| formula | symmetry | method | result |
|---|---|---|---|
| Bi2Si3O9 | P63/m, No. 176 | r2SCAN | electron self-trapping energy 0.46 eV; depth of the self-trapped electron's level 1.83 eV; self-trapping energy of an electron on a metal or metalloid 0.46 eV |
| TiSn6O8 | F-43m, No. 216 | r2SCAN | bulk modulus 34 GPa |